DFT results

With rVV10, we obtain for C$_{40}$H$_{60}$N$_2$O$_6$ [No. 2] (at a pressure of 1 GPa) a lowest optical phonon frequency at Γ (imaginary shown as negative) of 50.01 cm^-1. Calculations on Co$_4$PtNi [No. 25] with EAM (force field) yield a lowest optical phonon frequency at Γ (imaginary shown as negative) of 63.72 cm^-1.